DFT results

Crystal  System  Functional  Remark  Result
α-Ga2O3 (R-3c) with Si on 1.56% of the Ga sites (6.5×10²⁰ cm⁻³)  periodic array of neutral dopants, at the undoped r2SCAN lattice, no spin-orbit coupling  r2SCAN meta-GGA  not checked against measurements  Fermi level above the conduction band edge (undoped host with as many electrons in rigid bands) 0.883 eV; density of states at the Fermi level (undoped host with as many electrons in rigid bands) 1.3e+21 per eV per cm³
In2O3 (Ia-3) with Pb on 1.56% of the In sites (4.8×10²⁰ cm⁻³)  periodic array of neutral dopants, site beside 6 O, at the undoped r2SCAN lattice, site symmetry 2, no spin-orbit coupling  LAK on r²SCAN geometries  not checked against measurements; another form is close in energy, and other methods may prefer it  Fermi level above the conduction band edge (undoped host with as many electrons in jellium) 0.814 eV
Zn-site-doped ZnSe (F-43m) with 6.9×10²⁰ Al atoms per cm³ (3.12% of that sublattice)  periodic array of neutral dopants, at the undoped r2SCAN lattice, no spin-orbit coupling  HSE06 on r²SCAN geometries  not checked against measurements  Fermi level above the conduction band edge (undoped host with as many electrons in rigid bands) 1.194 eV; density of states at the Fermi level (undoped host with as many electrons in rigid bands) 1.7e+21 per eV per cm³
BP (space group F-43m) doped with Sn to 2.7×10²¹ cm⁻³ (6.25% substitution of B)  periodic array of neutral dopants, at the undoped r2SCAN lattice, no spin-orbit coupling  HSE06 on r²SCAN geometries  not checked against measurements  Fermi level above the conduction band edge (undoped host with as many electrons in rigid bands) 0.476 eV; density of states at the Fermi level (undoped host with as many electrons in rigid bands) 9.5e+21 per eV per cm³
InN (P63mc) with S on 2.78% of the N sites (8.9×10²⁰ cm⁻³)  periodic array of neutral dopants, at the undoped r2SCAN lattice, no spin-orbit coupling  LAK on r²SCAN geometries  not checked against measurements  Fermi level above the conduction band edge (undoped host with as many electrons in rigid bands) 1.516 eV; density of states at the Fermi level (undoped host with as many electrons in rigid bands) 1.6e+21 per eV per cm³
ZnO (P63mc) with Mo on 1.39% of the Zn sites (5.9×10²⁰ cm⁻³)  periodic array of neutral dopants, at the undoped r2SCAN lattice, site symmetry 3m, no spin-orbit coupling  r2SCAN meta-GGA  not checked against measurements  Fermi level above the conduction band edge (undoped host with as many electrons in rigid bands) 1.216 eV; density of states at the Fermi level (undoped host with as many electrons in rigid bands) 2e+21 per eV per cm³
AlP (space group F-43m) doped with Si to 1.5×10²¹ cm⁻³ (6.25% substitution of Al)  periodic array of neutral dopants, at the undoped r2SCAN lattice, no spin-orbit coupling  LAK on r²SCAN geometries  not checked against measurements  Fermi level above the conduction band edge (undoped host with as many electrons in jellium) 0.479 eV
B-site-doped BP (F-43m) with 6.7×10²⁰ Sn atoms per cm³ (1.56% of that sublattice)  periodic array of neutral dopants, at the undoped r2SCAN lattice, no spin-orbit coupling  r2SCAN meta-GGA  not checked against measurements  Fermi level above the conduction band edge (undoped host with as many electrons in rigid bands) 0.193 eV; density of states at the Fermi level (undoped host with as many electrons in rigid bands) 5.2e+21 per eV per cm³
AlP (space group F-43m) doped with Te to 1.5×10²¹ cm⁻³ (6.25% substitution of P)  periodic array of neutral dopants, at the undoped r2SCAN lattice, no spin-orbit coupling  r2SCAN meta-GGA  not checked against measurements  Fermi level above the conduction band edge (undoped host with as many electrons in jellium) 0.521 eV
R3m-phase InGaZnO4 doped on the Zn site at As/(As + Zn) = 11.1 at.% (1.4×10²¹ As atoms/cm³)  crystal with Ga and Zn in separate layers, periodic array of neutral dopants, at the undoped r2SCAN lattice, site symmetry 1, no spin-orbit coupling  TASK on r²SCAN geometries  not checked against measurements; another form is close in energy, and other methods may prefer it  Fermi level above the conduction band edge (undoped host with as many electrons in rigid bands) 1.249 eV; density of states at the Fermi level (undoped host with as many electrons in rigid bands) 2.1e+21 per eV per cm³
Zn2SnO4 (P4122) with Cl on 6.25% of the O sites (3.1×10²¹ cm⁻³)  periodic array of neutral dopants, site beside 3 Zn and 1 Sn, at the undoped r2SCAN lattice, no spin-orbit coupling  TASK on r²SCAN geometries  not checked against measurements  Fermi level above the conduction band edge 1.737 eV
Se-site-doped ZnSe (F-43m) with 3.4×10²⁰ Br atoms per cm³ (1.56% of that sublattice)  periodic array of neutral dopants, at the undoped r2SCAN lattice, no spin-orbit coupling  TASK on r²SCAN geometries  not checked against measurements  Fermi level above the conduction band edge 0.758 eV
α-Ga2O3 (R-3c) doped with Cl on 2.08% of the O sites (1.3×10²¹ cm⁻³)  periodic array of neutral dopants, at the undoped r2SCAN lattice, no spin-orbit coupling  HSE06 on r²SCAN geometries  not checked against measurements  Fermi level above the conduction band edge (undoped host with as many electrons in jellium) 1.335 eV
Ge-doped InN (P63mc, 2.78% of In sites substituted, 8.9×10²⁰ cm⁻³)  periodic array of neutral dopants, at the undoped r2SCAN lattice, no spin-orbit coupling  HSE06 on r²SCAN geometries  not checked against measurements  Fermi level above the conduction band edge 1.593 eV
substitutionally S-doped InAlP2 (P-4m2, 3.12% of P sites, 6.8×10²⁰ cm⁻³)  ordered alloy, periodic array of neutral dopants, at the undoped r2SCAN lattice, no spin-orbit coupling  HSE06 on r²SCAN geometries  not checked against measurements; the sampled k-points may miss some valleys  Fermi level above the conduction band edge 0.285 eV
MgZnO2 (Pmc21) with 6.25% of the O sites occupied by F (2.6×10²¹ cm⁻³)  ordered alloy, periodic array of neutral dopants, site beside 2 Mg and 2 Zn, at the undoped r2SCAN lattice, site symmetry m, no spin-orbit coupling  TASK on r²SCAN geometries  not checked against measurements; another form is close in energy, and other methods may prefer it  Fermi level above the conduction band edge 1.461 eV
GaSb (F-43m) with Sn on 6.25% of the Ga sites (1.1×10²¹ cm⁻³)  periodic array of neutral dopants, at the undoped r2SCAN+rVV10 lattice, no spin-orbit coupling  LAK on r²SCAN geometries  not checked against measurements; the sampled k-points may miss some valleys  Fermi level above the conduction band edge (undoped host with as many electrons in jellium) 0.566 eV
ZnTe (F-43m) with Cl on 3.12% of the Te sites (5.6×10²⁰ cm⁻³)  periodic array of neutral dopants, at the undoped r2SCAN+rVV10 lattice, no spin-orbit coupling  TASK on r²SCAN geometries  not checked against measurements  Fermi level above the conduction band edge (undoped host with as many electrons in rigid bands) 0.473 eV; density of states at the Fermi level (undoped host with as many electrons in rigid bands) 3.8e+21 per eV per cm³
Si3Ge (P-4m2) with Sb on 1.04% of the Si sites (3.8×10²⁰ cm⁻³)  ordered alloy, periodic array of neutral dopants, site beside 2 Si and 2 Ge, at the undoped r2SCAN lattice, site symmetry mm2, no spin-orbit coupling  r2SCAN meta-GGA  not checked against measurements; another form is close in energy, and other methods may prefer it; the sampled k-points may miss some valleys  Fermi level above the conduction band edge (undoped host with as many electrons in jellium) 0.298 eV
Te-site-doped CdTe (F-43m) with 2.3×10²⁰ Cl atoms per cm³ (1.56% of that sublattice)  periodic array of neutral dopants, at the undoped r2SCAN+rVV10 lattice, no spin-orbit coupling  TASK on r²SCAN geometries  not checked against measurements  Fermi level above the conduction band edge 0.624 eV
In2O3 (Ia-3) with Ce on 6.25% of the In sites (1.9×10²¹ cm⁻³)  periodic array of neutral dopants, site beside 6 O, at the undoped r2SCAN lattice, site symmetry 2, no spin-orbit coupling  LAK on r²SCAN geometries  not checked against measurements; another form is close in energy, and other methods may prefer it; dopant states pin the Fermi level, so the carrier count is an estimate  Fermi level above the conduction band edge 0.857 eV
cubic ZnS (F-43m) with Cl on 3.12% of the S sites (8.0×10²⁰ cm⁻³)  periodic array of neutral dopants, at the undoped r2SCAN lattice, no spin-orbit coupling  LAK on r²SCAN geometries  not checked against measurements; the sampled k-points may miss some valleys  Fermi level above the conduction band edge 0.893 eV
Te-doped GaAlAs2 (P-4m2, 3.12% of As sites substituted, 6.8×10²⁰ cm⁻³)  ordered alloy, periodic array of neutral dopants, at the undoped r2SCAN lattice, no spin-orbit coupling  r2SCAN meta-GGA  not checked against measurements; the sampled k-points may miss some valleys  Fermi level above the conduction band edge 0.420 eV
R3m-phase InGaZnO4 doped on the Zn site at Ce/(Ce + Zn) = 11.1 at.% (1.4×10²¹ Ce atoms/cm³)  crystal with Ga and Zn in separate layers, periodic array of neutral dopants, at the undoped r2SCAN lattice, no spin-orbit coupling  LAK on r²SCAN geometries  not checked against measurements  Fermi level above the conduction band edge (undoped host with as many electrons in jellium) 1.312 eV